Simulation summary

| compound | space group | theory | optical reflectivity R at 450 nm [%] | optical reflectivity R at 550 nm [%] | optical reflectivity R at 633 nm [%] | optical reflectivity R at 650 nm [%] |
|---|---|---|---|---|---|---|
| tetragonal Ga3InPt4Y2 | P-4m2, no. 115 | r²SCAN | 39 | 52 | 56 | 60 |
| tetragonal Mg4LaGe2 | P42/mnm, no. 136 | r²SCAN | 54 | 57 | 56 | 57 |